First-principles data

HgMg₂Te₃ [Fdd2] (temperature: 300) was studied in Boltzmann equation in r2SCAN, where its κl,avg (300 K, phonon BTE, r2SCAN) equals 1.08 W/mK, its r2SCAN BTE phonon thermal conductivity κph in the direction of poorest heat conduction at 300 K equals 0.98 W/mK, its κL,max/κL,min at 300 K (r2SCAN, BTE) equals 1.20 and its mean relative spectral width of the phonon modes at 300 K from Boltzmann transport theory at the r²SCAN level equals 2.57 %. Within HSE06, Bi₂La₄O₉ [P1] is found to have a computed Eg^dir of 3.86 eV, a volumetric mass density of 6.22 g cm⁻³ and a formation energy ΔEcp relative to the most competing phases of 86 meV atom⁻¹. ScGaNb2O8 [P2] was studied in Meep, on r2SCAN with the gap of HSE06, where its WGP extinction ratio at 193 nm equals 37.2 dB and its wire-grid polarizer transmittance at 193 nm equals 20 %. Within r2SCAN+rVV10, ordered CdTe₀.₇₅Se₀.₂₅ [Pmm2] is found to have a G of 14 GPa and a modulus of elasticity in tension of 37 GPa.